Calculated properties

| crystal | space group | case | theory | remark | result |
|---|---|---|---|---|---|
| VNbCSn | P3̄m1 | molybdenum-on-vanadium substitution, 1/8 substitution | r²SCAN | - | a 3.205 angstrom; length of lattice vector c 13.33 angstrom; average nearest-neighbor distance at the 3-coordinate dopant site 2.128 angstrom; change in average atomic volume 0.581 % |
| GeSbTe₃ | - | arsenic-on-germanium substitution in a sheet, doped with 25% arsenic | AM05 | doubtful | DOS within ~0.4 eV of EF 0.473 states/eV per atom |